Calculations on a gain peak (mostly the bend of OH bonded to Al and Si) in the infrared difference spectrum (after less before, reacting groups only, field normal to the surface, 20 cm-1 line width) of the step O-SiMe3* + Al2Me6 → O-Al2Me5* + SiMe4 (earlier: SiMe3(NMe2) binds at O-H and loses NMe2 as HNMe2) on α-cristobalite SiO₂(101) surface with 4.9 single silanol groups per nm² (1.6 nm² cell) with r2SCAN+rVV10 (remark: not checked against measurements; the product may have lower forms) yield an infrared intensity per cell of a single line as high as the gain peak of 29 km/mol.
Calculations on the gas-phase protolysis Ru(Me-amd)2(CO)2 + N2H4 → Ru(Me-amd)(NH2NH)(CO)2 + HMe-amd (HMe-amd: N,N'-dimethylacetamidine, Me-amd: N,N'-dimethylacetamidinate) with transition-state theory with Eckart tunneling on ωB97M-V//ωB97X-D3(BJ) (remark: this method missed its lab check on rates; overstated, as the saddle lies below the reactants) yield a base-10 logarithm of the limiting high-pressure rate constant k∞ in cm³ molecule⁻¹ s⁻¹ at 100 °C of -16.5, a base-10 logarithm of the limiting high-pressure rate constant k∞ in cm³ molecule⁻¹ s⁻¹ at 200 °C of -14.7, a base-10 logarithm of the limiting high-pressure rate constant k∞ in cm³ molecule⁻¹ s⁻¹ at 300 °C of -14.1 and a base-10 logarithm of the limiting high-pressure rate constant k∞ in cm³ molecule⁻¹ s⁻¹ at 400 °C of -14.1.
With transition-state theory on RPBE with r2SCAN+rVV10's prefactor, we obtain for a single Mg adatom at a square-microfacet (A-type) step on the Zn(0001) surface (remark: the same calculation in r2SCAN+rVV10 missed its lab check on barriers; only a scale, as the barrier is under 3 kT) a jump rate per path parallel to the step at its foot, 25 °C of 5.5e+11 s⁻¹, a jump rate per path parallel to the step at its foot, 100 °C of 7.8e+11 s⁻¹, a jump rate per path parallel to the step at its foot, 250 °C of 1.2e+12 s⁻¹ and a jump rate per path parallel to the step at its foot, 400 °C of 1.5e+12 s⁻¹.
With RPBE ΔSCF on r2SCAN+rVV10 geometries, we obtain for a C atom (in C12H30N4W; bonded to N and 3 C; one of 2 alike) of reacted W(NtBu)2(NMe2)2 (split into C10H24N3W (on N and Ta) and C2H6N (on Ta)) on bare, distorted (100) surface of cubic TaN (coverage 0.65 per nm²) (remark: its lab check passed, but had no case like this; the thin slab distorts; the surface is metastable, as it has a lower form; the slab is probably too thin, so it may be 0.4 eV off; other products may be lower; the hole is probably overscreened in this small cell) a C 1s BE (vs. EF, one-point calibration to experiment) of 286.64 eV.
With GGA-PBEsol, we obtain for the band of the antisymmetric N-H stretch of weakly hydrogen-bonded NH2 bonded to Si (4 modes per cell) at the reacting site before the step Ru(chd)(CO)3 → Ru(chd)(CO)2* + CO (chd = 1,3-cyclohexadiene) on β-Si₃N₄(0001) surface terminated with 6.0 NH₂ and 6.0 NH per nm² (1.5 nm² cell) a mean bond length ⟨r⟩ of the stretching bonds of 1.023 angstrom.
Calculations on a Ni atom (bonded to 3 C, and to 4 Mo of the surface) of intact adsorbed NiCp2 on bare Mo(110) (coverage 0.89 per nm²) with r2SCAN ΔSCF on r2SCAN+rVV10 geometries (remark: not checked against measurements; partly dissociated, with a bond stretched by over 18%; at best metastable, as a reacted form is lower; less sure for a transition metal in a compound) yield an EB(Ni 2p3/2) + Φ(adsorbate-free surface) − EB(Ni 2p3/2 of Ni bonded to 4 C in gas-phase Ni(CO)₄) of -4.42 eV, a nickel 2p3/2 chemical shift (initial-state part, relative to nickel bonded to 4 C in Ni(CO)₄ vapour, after adding the work function of the surface without adsorbates) of -1.68 eV and a final-state (FS) term of the Ni 2p3/2 CLS (ref. Ni bound to 4 C in Ni(CO)₄ gas, adsorbate-free surface WF added) of -2.74 eV.
Calculations on an extra In atom in amorphous Cu50Ta50 (relaxed from the largest voids, mean over sites) with r²SCAN (remark: a learned potential made the glass) yield a Bader charge of In at the saddle point of the lowest-barrier hop of -0.02 e, a volume of the Bader basin of In at the easiest hop's saddle of 17.9 Å3, a magnetic moment on In at the transition state for the lowest-energy-barrier hop of 0 μB and a distance from In to its nearest atom at the easiest hop's saddle of 2.45 angstrom.
With a mean-field microkinetic model on rev-vdW-DF2 (worse than guessing on published processes), we obtain for the thermal ALD cycle Ir(CH₂CHCH₂)₃ / purge / N₂H₄ / purge for Ir on Ir(100) (doses: 10 Pa for 2 s then 100 Pa for 10 s, with 5 s purges) (remark: this model missed its lab check; the model has no sink for the precursor's carbon, so any that stays limits growth; saturation is unsure, as dense layers rebuild the surface; no growth of Ir; that may be false, as this functional puts deposition too far uphill) a net number of Ir atoms deposited per unit area per cycle at 300 °C of 0.038 atoms/nm².
With G0W0@ωB97X-D3(BJ)//ωB97X-D3(BJ), we obtain for gaseous NbO(OH) (name: hydroxooxoniobium) (remark: not checked against measurements) a binding energy of occupied level 1, counted from the highest, with levels of like energy grouped of 7.5 eV, a binding energy of occupied level 2, counted from the highest, with levels of like energy grouped of 7.7 eV, a binding energy of occupied level 3, counted from the highest, with levels of like energy grouped of 11.7 eV, a binding energy of occupied level 4, counted from the highest, with levels of like energy grouped of 11.9 eV, a binding energy of occupied level 5, counted from the highest, with levels of like energy grouped of 12.5 eV and a binding energy of occupied level 6, counted from the highest, with levels of like energy grouped of 12.8 eV.
With r2SCAN+rVV10//rev-vdW-DF2, we obtain for COOH on Ru(0001) with 1.9 preadsorbed MeCp ligands per nm² (1.59 nm² cell) (remark: the same calculation in rev-vdW-DF2 missed its lab check on clean surfaces) a formation energy referenced to gas-phase H₂O, CH₄ and H₂ of 0.91 eV.
With r²SCAN, we obtain for an additional F atom in a-W₄N (mean over cells, without zero-point energy) (remark: not checked against measurements; a most stable site has a host atom moved to another place, and a lower one may have been missed; an unconverged hop may be higher; the glass itself settled at a site, which makes this unsure; a cell of the glass isn't fully settled; the settled glass's own saddles weren't calculated, which makes the barrier unsure; for H in metallic glasses such barriers are mostly above the measured ones; a learned potential made the glass) an activation barrier for diffusion of 2.49 eV.
With r²SCAN, we obtain for an In atom (bonded to 5 O; 3.32 Å from the defect) at an O vacancy (charge +2; the missing O was bonded to 2 In, 1 Ga and 1 Zn; nearest metals In at 2.3 Å, In at 2.5 Å, Ga at 2.5 Å, Zn at 2.5 Å and In at 3.3 Å) in amorphous In-Ga-Zn oxide (In:Ga:Zn = 1:2:1) (remark: not checked against measurements; a learned potential made the glass; without the cell's charged background, about 0.2 eV higher per unit of positive charge; with the core hole its sign may differ) an initial-state In 1s core-level binding energy shift relative to the In average in the defect-free film of 0.42 eV and an initial-state indium 1s core-electron binding energy minus that of the same atom without the defect of 0.28 eV.
Calculations on a Ruddlesden-Popper Sr₄Ti₃O₁₀ supercell (2 f.u.) in which Ca replaces 2 of the Sr atoms (lowest arrangement found, stress-free, space group Pc, the ideal Ruddlesden-Popper cell's axes a ≤ b) with r2SCAN+rVV10 (remark: not checked against measurements; the Ruddlesden-Popper cell can't hold tilts that may lower it; the cell is polar, so this may be a frozen ferroelectric's response; includes local shifts around the defects) yield a polarization estimated from nominal ionic charges of 6.9 μC cm⁻².
With PBEsol ΔSCF on r2SCAN+rVV10 geometries, we obtain for a surface Ta atom (bonded to 10 Ta, and to O and 2 C of the adsorbate; 0.1 Å above the adsorbate-free surface's top heavy atom) beside intact adsorbed acetylacetone (enol) on pristine tantalum (110) substrate (coverage 0.81 per nm²) (remark: its lab check passed, but had no case like this) a Ta 4f7/2 BE (vs. EF, one-point calibration to experiment) of 22.30 eV and a Ta 4f7/2 CLS relative to the substrate component of 0.73 eV.
Calculations on an I atom (bonded to 3 Cu of the surface; one of 3 alike) of reacted InI3 (split into In (on Cu) and 3 × I (on Cu)) on bare Cu(111) (coverage 1.14 per nm²) with r2SCAN ΔSCF on r2SCAN+rVV10 geometries (remark: its lab check passed, but had no case like this; other products may be lower) yield an I 3d5/2 BE (vs. EF, one-point calibration to experiment) of 619.41 eV.
Calculations on the reaction CoCl2(PMe3)* + PMe3(g) → CoCl2(PMe3)2* at a top Co atom (originally bonded to 5 O) on clean CoO(100) (1.42 nm² cell) with RPBE//r2SCAN+rVV10 (remark: not checked against measurements; includes a rearrangement of the surface) yield a ΔE of ligand uptake of 0.11 eV.
Calculations on a defect pair of calcium on the gallium site and a vacant gallium site in monoclinic Ga₂O₃ (on the Ga site with 4 O neighbours at a mean 1.84 Å and the Ga site with 4 O neighbours at a mean 1.84 Å, net spin 4 μB at charge +2 and 3 μB at charge +1, in a metastable form at charge +1) with HSE (remark: it has rearranged away from the named sites; one charge is never the lowest (negative U); the same atoms are lower as another defect; the spin is unsure; such values missed their lab check) yield an effective mode energy in charge state +2, one-dimensional +2/+1 configuration coordinate of 34 meV, a Franck–Condon shift dFC in charge state +1, from the geometry of charge state +2 of 1.27 eV, a Huang–Rhys factor S for relaxation in charge state +1 from the geometry of charge state +2 of 29 and an effective mode energy in charge state +1, one-dimensional +2/+1 configuration coordinate of 38 meV.
Calculations on a defect pair of nitrogen on the oxygen site and strontium on the hafnium site in HfZrO₄ in #7 (polar orthorhombic phase, Hf and Zr in alternate (001) planes, charge +2, spin 1/2, on the O site with 2 Hf and 1 Zr at a mean 2.11 Å, about C1 symmetry, nucleus: O with 1 N at 1.32 Å, 1 Hf at 2.17 Å, 1 Zr at 2.44 Å and 1 Sr at 2.49 Å, 1.32 Å from the atom with the most spin) with DD-PBE0 on HSE06 geometries yield an isotropic part of the ¹⁷O hyperfine tensor of -15.5 MHz, an anisotropic ¹⁷O hyperfine coupling constant b (A∥ = a + 2b) of -32.4 MHz, a nuclear quadrupole coupling constant of ¹⁷O of -11.9 MHz and a ∫(ρ↑ − ρ↓) dV over the atom's Voronoi cell of 0.178 electrons.
With RPBE on r2SCAN geometries, we obtain for substitutional Zn on the W site in amorphous W₃₉Si₂₃N₃₈ (mean over sites) (remark: not checked against measurements; a learned potential made the glass; some hops don't start from their lowest state; only 1 site gave a value; sites were chosen for an easy hop of the host's atom) an Eb(solute–V_W), neighbouring pair, positive for attraction of 1.11 eV and a ΔEa vs W self-diffusion, vacancy hop (barrier difference − binding) of -1.67 eV.
With r²SCAN, we obtain for F on O's site next to Zn on Al's site in alpha-Al2O3 in R-3c (charge -2) (remark: such values missed their lab check) an O 1s EB(defective) − EB(pristine) in the initial-state picture for an atom 2.5 Å from the defect centre of -1.38 eV, an initial-state O 1s core-level binding-energy shift relative to the perfect crystal (single atom 2.6 Å from the defect center, lower value of the 2 inequivalent sites at that distance) of -2.12 eV, an O 1s BE(defective) − BE(pristine), initial state only, single atom, higher-valued of 2 kinds of site at 2.6 Å from the defect centre of -0.97 eV, an O 1s EB(defective) − EB(pristine) in the initial-state picture for an atom 2.7 Å from the defect centre of -0.99 eV, an initial-state O 1s core-level binding energy shift relative to pristine bulk for an atom 2.9 Å from the defect center (3rd highest value among 3 inequivalent site types at that distance) of -1.05 eV and an O 1s BE(defective) − BE(pristine), initial state only, single atom, 2nd highest value of 3 kinds of site at 2.9 Å from the defect centre of -0.83 eV.
With r²SCAN, we obtain for tantalum on the osmium site in OsAl in #221 (rich limits set by the pure elements or spontaneous vacancies, ignoring other compounds) (remark: not checked against measurements) a dissolution energy of Ta from bulk Ta (Os-rich) of 0.37 eV and a dissolution energy of Ta from bulk Ta (Al-rich) of -0.52 eV.
With rev-vdW-DF2, we obtain for the band of the rock of CH3 bonded to Al (the higher in wavenumber of 2 such; one mode per cell) at the reacting site after the step AlMe2* → AlMe* + Me* (earlier: AlMe3 monomer dissociates at its bond to Me) on bare amorphous InGaZnO4 (1.2 nm² cell) (remark: not checked against measurements; one small patch, and a learned potential made the glass; the product may have lower forms) an absolute IR intensity A per cell (E-field perpendicular to the surface) of 0.9 km/mol.
With r2SCAN+rVV10, we obtain for wurtzite-structure ZnS with 25% of its cation sites occupied by Ca (stress-free, one quasi-random Zn36Ca12S48 cell) a mean BEC of Zn perpendicular to c of 1.96 e, a Z*33(Zn), mean, with axis 3 along c of 2.00 e, a mean BEC of Ca perpendicular to c of 2.19 e, a Z*33(Ca), mean, with axis 3 along c of 2.41 e, a mean BEC of S perpendicular to c of -2.01 e and a Z*33(S), mean, with axis 3 along c of -2.10 e.
Calculations on an S atom (bonded to H and C, and to Hf of the surface) of intact adsorbed BuSH on fluorinated monoclinic HfO₂(-111) with a surface F density of 18.3 × 10¹⁴ cm⁻² (coverage 0.76 per nm²) with r2SCAN on r2SCAN+rVV10 geometries (remark: the surface is metastable, as it has a lower form; a bond of the surface opens) yield a ground-state QTAIM charge of S of -0.05 e, an atoms-in-molecules (AIM) charge on S with the core vacancy present and its charge counted of -0.06 e and a Bader electrons gained by the adsorbate upon core-hole creation (overestimates the charge transfer) of 0.17.
With r2SCAN+rVV10, we obtain for Ce on Mo's site in 2H-MoSe2 in P63/mmc (remark: the spin is unsure) a no. of unpaired electrons for defect charge -1 of 1, a no. of unpaired electrons for defect charge -2 of 0.0 and a local magnetic moment on the Ce atom in charge state -1, within its PAW sphere of 0.10 μB.
With GGA-PBEsol, we obtain for Ruddlesden-Popper-type Sr₅Ti₄O₁₃ with 2 La and 2 Al substituting for Sr and Ti, respectively, per 2 formula units (lowest arrangement found, stress-free, space group P-1) (remark: not checked against measurements; its symmetry isn't settled) a lowest zone-centre optical mode frequency (44-atom cell, LO–TO splitting neglected) of 23 1/cm and a frequency of the hardest optical Γ mode in the 44-atom cell with no LO-TO correction of 829 1/cm.
Calculations on the gas-phase ligand exchange WO(C2H5)F3 + Zn(C2H5)2 → WO(C2H5)2F2 + Zn(C2H5)F with ωB97M-V//ωB97X-D3(BJ) (remark: not checked against measurements) yield a ΔrH(298 K) of 22.3 kJ/mol, a ΔGr at 1 bar and 100 °C of 28.4 kJ/mol, a ΔGr at 1 bar and 200 °C of 29.8 kJ/mol, a ΔGr at 1 bar and 300 °C of 31.1 kJ/mol and a ΔGr at 1 bar and 400 °C of 32.4 kJ/mol.
Calculations on tin on the yttrium site in cubic Y₂O₃ (on the Y site with 6 O neighbours at a mean 2.28 Å, net spin 0 μB at charge +1 and 1 μB at charge 0) with HSE (remark: one charge is never the lowest (negative U)) yield a (+1/0) donor level above the valence band of 4.47 eV and a (+1/0) donor level below the conduction band of 1.19 eV.
Calculations on Cl bound to the Nb vacancy in Nb₂N in #162 (Cl next to 5 Nb and 4 N, including the vacancy's formation, Cl taken from HCl with release of H2, removed Nb referred to the pure element) with r2SCAN+rVV10 on rescaled r2SCAN geometries (remark: not checked against measurements) yield a heat of solution without zero-point correction of 3.68 eV and a solution energy including r2SCAN zero-point energy of 3.67 eV.
Calculations on TiI₄* dissociation into TiI₃* and I* on Al-terminated Al₃Ti(110) with 17.1 preadsorbed H atoms per nm² (1.4 nm² cell) with harmonic transition-state theory on RPBE//rev-vdW-DF2 (remark: the search may have missed a lower arrangement of the layer; may be too fast, as any rise to the separated fragments isn't counted) yield a log10 of the reactive sticking probability at 300 °C, assuming no blocking by the layer of -8.3.
Calculations on a Si atom (bonded to 1 F at 1.59 Å, 2 O at 1.60 to 1.62 Å and 1 Si at 2.32 Å; bonded to the added F; 1.3 Å into the amorphous SiO2 from the interface) at a Si dangling bond (backed by two O and one Si) with added F (charge 0; 1.7 Å into the amorphous SiO2 from the interface) in a stack of SiO₂ on Si₀.₇₅Ge₀.₂₅(110) pseudomorphic to Si with HSE (remark: one small model of the interface) yield an IAO partial charge on Si in the ground state of 1.55 e.
Calculations on a defect pair of boron on the gallium site and the lithium interstitial in GaN (charge +1, Cs symmetry, local vibrational mode: the 9th highest of 9, in a phonon gap) with r²SCAN yield an angle between the c axis and the displacement of the defect Li atom of 46 degrees.